crystal & system & theory & remark & isotropic ¹¹⁹Sn hyperfine coupling a [MHz] & axial ¹¹⁹Sn hyperfine coupling b (A∥ = a + 2b) [MHz] \\
\hline
tetragonal rutile SnO2 & In-Nb pair (InSn–NbSn), charge +1, spin 1/2, about Cs symmetry, nucleus: Sn with 6 O at 2.05 to 2.08 Å, 4.77 Å from the atom with the most spin, mean of 2 alike & DFT-HSE06 & the isotropic part lacks core polarization & 17.1 & -0.88 \\